Calculated properties

rhombohedral HfLaN2 (10-14) [R-3m]; RPBE; oxygen adsorption energy calculated with the RPBE functional: -1.24 eV; RPBE-calculated adsorption energy E_ads for CH3: 0.48 eV; E_ads(O) − E_ads(CH3) (RPBE): -1.72 eV
Pt2BiSb [P-6m2], (11-20) surface; RPBE; oxygen adsorption energy calculated with the RPBE functional: 1.54 eV; RPBE-calculated adsorption energy E_ads for OH: 0.55 eV; E_ads(O) − E_ads(OH) (RPBE): 0.99 eV
tetragonal Ni2ZrTbSb2 (001) [P-4m2]; RPBE; oxygen adsorption energy calculated with the RPBE functional: -1.12 eV